## film of orthorhombic AlGaN<sub>2</sub>(100) [wurtzite (11-20)] on trigonal Si<sub>3</sub>N<sub>4</sub>(10-10)
r2SCAN+rVV10 results
ideal work of separation (W<sub>sep</sub>): 2.98 J m⁻²
minimum interfacial distance: 1.78 Å
dipole potential step across the interface: -2.48 eV

## Yb/AlGaSb<sub>2</sub>(110)
r²SCAN results
interfacial energy: -2.34 J m⁻²

## film of cubic Pd<sub>3</sub>Sn(111) on rhombohedral ZnPtF<sub>6</sub>(01-12)
r2SCAN+rVV10 results
minimum interfacial distance: 2.31 Å
dipole potential step across the interface: -1.77 eV

## Li (space group Im-3m)
r²SCAN results
formation energy: 0.0 eV per atom

## Fm-3m Ni(111) on P-3m1 Ag2BaS2(0001)
r2SCAN+rVV10 with HSE06 band edges results
remark: this method failed a lab check: a barrier's change between two metals on one substrate
electron Schottky barrier: 0.625 eV
hole Schottky barrier: 1.36 eV

## AlOCl on HfSSe
r2SCAN+rVV10 results
E<sub>bind</sub>: 11.5 meV/Å^2
interlayer spacing: 3.44 Å
interlayer dipole step: -0.0916 eV

## film of hexagonal AgCoO<sub>2</sub>(0001) on hexagonal WSe<sub>2</sub>(0001)
r2SCAN+rVV10 results
ideal work of separation (W<sub>sep</sub>): 0.916 J m⁻²
minimum interfacial distance: 2.43 Å
dipole potential step across the interface: -0.0178 eV

## film of tetragonal SrHCl(001) on tetragonal Ca<sub>2</sub>ZnN<sub>2</sub>(001)
r2SCAN+rVV10 results
ideal work of separation (W<sub>sep</sub>): 0.287 J m⁻²
minimum interfacial distance: 3.10 Å
dipole potential step across the interface: 0.144 eV

## film of bcc W(110) on perovskite CaSnO<sub>3</sub>(100)
r2SCAN+rVV10 results
remark: this method failed a lab check: work of separation
ideal work of separation (W<sub>sep</sub>): 3.04 J m⁻²

## film of cubic MnS(100) on cubic ZrO<sub>2</sub>(110)
r2SCAN+rVV10 results
ideal work of separation (W<sub>sep</sub>): 1.44 J m⁻²
minimum interfacial distance: 2.13 Å
dipole potential step across the interface: 1.25 eV

## Pm-3m ScAl3(100) on F-43m BN(100), fit 2
r2SCAN+rVV10 results
remark: this method failed a lab check: work of separation
ideal work of separation (W<sub>sep</sub>): 3.43 J m⁻²

## film of tetragonal MnIr(112) on orthorhombic Ta<sub>3</sub>N<sub>5</sub>(001)
r2SCAN+rVV10 results
remark: this method failed a lab check: work of separation
ideal work of separation (W<sub>sep</sub>): 2.78 J m⁻²

## BiTeI on Mo0.5W0.5Te2
r2SCAN+rVV10 results
remark: unreliable, as it has next to no gap
E<sub>bind</sub>: 13.4 meV/Å^2
interlayer spacing: 3.79 Å
interlayer dipole step: 0.0220 eV

## CuPd(110) on Sr-ended SrSnO3(010) (orthorhombic perovskite structure)
r2SCAN+rVV10 with HSE06 band edges results
electron Schottky barrier: 0.821 eV

## Fm-3m BaTe(100) on Fm-3m Mg2Ge(110)
r2SCAN+rVV10 results
ideal work of separation (W<sub>sep</sub>): 0.498 J m⁻²
minimum interfacial distance: 3.09 Å
dipole potential step across the interface: -1.21 eV

## film of tetragonal TaAs(103) on fluorite CaF<sub>2</sub>(111)
r2SCAN+rVV10 results
minimum interfacial distance: 2.07 Å
dipole potential step across the interface: 1.35 eV